Simulation summary

At the r2SCAN meta-GGA level, the (110) surface plane of CrRuIrGa (F-43m, no. 216) (thickness t = 8.4 Å) (remark: not the ground state; doubtful) shows a work function of 4.64 eV.